NiAuF6 (space group R-3, no. 148) / r2SCAN+U / density 6.12 g/cm³ / energy above competing phases 6 meV/atom